Simulation summary

hcp Nb [P63/mmc] by LDA → near-Fermi-level density of states (DOS, window half-width ≈ 0.2 eV) 1.335 states/eV per atom, ⟨vF⟩ 5.089 10⁵ m/s
Tc2Al [I4/mmm] by PBE → near-Fermi-level density of states (DOS, window half-width ≈ 0.2 eV) 0.541 states/eV per atom, ⟨vF⟩ 4.349 10⁵ m/s
CdPbSe₃Sn [I4mm, no. 107] by RPBE → near-Fermi-level density of states (DOS, window half-width ≈ 0.2 eV) 0.054 states/eV per atom
cubic Laves phase lanthanum dialuminide by PBEsol (remark: doubtful) → near-Fermi-level density of states (DOS, window half-width ≈ 0.2 eV) 0.641 states/eV per atom
AuInS₂ [P3m1, no. 156] by r2SCAN → near-Fermi-level density of states (DOS, window half-width ≈ 0.2 eV) 0.160 states/eV per atom, ⟨vF⟩ 3.881 10⁵ m/s
Ir2Si [P63/mmc], on the lattice of Pt2Si by PBE → near-Fermi-level density of states (DOS, window half-width ≈ 0.2 eV) 0.909 states/eV per atom
Ga₂GeS₄ [R3̄m, no. 166] by LDA → near-Fermi-level density of states (DOS, window half-width ≈ 0.2 eV) 0.159 states/eV per atom
chromium diselenide (CrSe₂), freestanding sheet by PBE (remark: not the ground state) → near-Fermi-level density of states (DOS, window half-width ≈ 0.2 eV) 0.790 states/eV per atom, spin polarisation in the vicinity of the Fermi level 85.39 %, largest single-site spin moment (m_max) 2.523 Bohr magnetons
AsEuGaRu₂ [I4mm, no. 107], +0.75% equibiaxial strain in (001) by PBE (remark: doubtful) → near-Fermi-level density of states (DOS, window half-width ≈ 0.2 eV) 1.163 states/eV per atom, spin polarisation in the vicinity of the Fermi level 57.24 %
CoMoSi [P6̄2m, no. 189], at the lattice parameters of MoCoGe by PBE → near-Fermi-level density of states (DOS, window half-width ≈ 0.2 eV) 0.966 states/eV per atom, spin polarisation in the vicinity of the Fermi level -16.00 %, largest single-site spin moment (m_max) 0.787 Bohr magnetons
BrCu₂N [C2, no. 5] by PBE → near-Fermi-level density of states (DOS, window half-width ≈ 0.2 eV) 0.539 states/eV per atom, ⟨vF⟩ 4.723 10⁵ m/s
LiInOTe [Pmm2], +0.8% biaxial strain in the (001) plane by LDA → near-Fermi-level density of states (DOS, window half-width ≈ 0.2 eV) 0.232 states/eV per atom, ⟨vF⟩ 4.467 10⁵ m/s
rutile iridium oxide by LDA → near-Fermi-level density of states (DOS, window half-width ≈ 0.2 eV) 0.501 states/eV per atom
PbSi2C2Sn [P3m1] by PBE → near-Fermi-level density of states (DOS, window half-width ≈ 0.2 eV) 0.315 states/eV per atom
Zr3Ag [Pm-3m], -1.5% biaxial strain in the (001) plane, other dimensions held by PBEsol → near-Fermi-level density of states (DOS, window half-width ≈ 0.2 eV) 1.254 states/eV per atom, ⟨vF⟩ 2.984 10⁵ m/s, strain-induced change in total energy 7.018 meV per atom, mean in-plane stress σ∥ (positive = tensile) -3.666 GPa
MgSb₂ [P2₁/m, no. 11] by r2SCAN → near-Fermi-level density of states (DOS, window half-width ≈ 0.2 eV) 0.305 states/eV per atom
cubic perovskite O₃SrTa [Pm3̄m, no. 221] by PBEsol (remark: doubtful) → near-Fermi-level density of states (DOS, window half-width ≈ 0.2 eV) 0.225 states/eV per atom
Re₂Si [I4/mmm, no. 139] by PBE → near-Fermi-level density of states (DOS, window half-width ≈ 0.2 eV) 0.409 states/eV per atom, ⟨vF⟩ 6.489 10⁵ m/s
Ag₆AlSb [Pmm2, no. 25], +2% uniaxial deformation along [010] by PBE → near-Fermi-level density of states (DOS, window half-width ≈ 0.2 eV) 0.279 states/eV per atom, strain-induced change in total energy 0.497 meV per atom, stress along the uniaxial loading direction (positive for tension) 0.341 GPa
LaNiSi [I41md], -1% biaxial strain in the (001) plane by PBEsol → near-Fermi-level density of states (DOS, window half-width ≈ 0.2 eV) 0.729 states/eV per atom
AuInSe2 [P3m1] by optB88-vdW → near-Fermi-level density of states (DOS, window half-width ≈ 0.2 eV) 0.209 states/eV per atom
Ga₂LiPd [Fm3̄m, no. 225] by PBEsol → near-Fermi-level density of states (DOS, window half-width ≈ 0.2 eV) 0.229 states/eV per atom, ⟨vF⟩ 10.56 10⁵ m/s
CCo₂FeSn [P4/mmm, no. 123] by LDA → near-Fermi-level density of states (DOS, window half-width ≈ 0.2 eV) 0.854 states/eV per atom, largest single-site spin moment (m_max) 0.000 Bohr magnetons
KS₂Ti [R3̄m, no. 166] by LDA (VWN) → near-Fermi-level density of states (DOS, window half-width ≈ 0.2 eV) 0.771 states/eV per atom, ⟨vF⟩ 2.392 10⁵ m/s, spin polarisation in the vicinity of the Fermi level 14.73 %, largest single-site spin moment (m_max) 0.246 Bohr magnetons
TiSeTe [P63mc], on the lattice of MoSeTe by LDA → near-Fermi-level density of states (DOS, window half-width ≈ 0.2 eV) 0.878 states/eV per atom
1T-palladium ditelluride, +3.6% biaxial (0001) strain at constant perpendicular cell length by RPBE → near-Fermi-level density of states (DOS, window half-width ≈ 0.2 eV) 0.496 states/eV per atom, ⟨vF⟩ 5.609 10⁵ m/s, strain-induced change in total energy 25.76 meV per atom, mean in-plane stress σ∥ (positive = tensile) 4.070 GPa
TiNiTe4 [P2/m] by SCAN → near-Fermi-level density of states (DOS, window half-width ≈ 0.2 eV) 0.609 states/eV per atom
Co₂Th [Fd3̄m, no. 227] by LDA → near-Fermi-level density of states (DOS, window half-width ≈ 0.2 eV) 1.159 states/eV per atom
δ-TiH2 [Fm-3m], -0.75% biaxial strain in the (110) plane by PBEsol → near-Fermi-level density of states (DOS, window half-width ≈ 0.2 eV) 0.552 states/eV per atom, ⟨vF⟩ 1.941 10⁵ m/s, mean in-plane stress σ∥ (positive = tensile) -0.375 GPa
HfPdTe₄ [P3̄m1, no. 164] by rev-vdW-DF2 → near-Fermi-level density of states (DOS, window half-width ≈ 0.2 eV) 0.326 states/eV per atom, free-carrier plasma energy averaged over all directions 2.548 eV, Drude ħω_p (ab-plane component) 2.746 eV, c-axis Drude plasma frequency 2.095 eV, ρ0λ averaged over transport directions 38.12 10⁻¹⁶ Ω m², (ρλ)_ab 32.27 10⁻¹⁶ Ω m²
Ba2CuWO6 [I4/mmm] by r2SCAN → near-Fermi-level density of states (DOS, window half-width ≈ 0.2 eV) 0.244 states/eV per atom
Hf3ZrC2N2 [I4/mmm], -1.5% biaxial strain in the (001) plane by PBEsol → near-Fermi-level density of states (DOS, window half-width ≈ 0.2 eV) 0.217 states/eV per atom, strain-induced change in total energy 11.75 meV per atom, mean in-plane stress σ∥ (positive = tensile) -10.77 GPa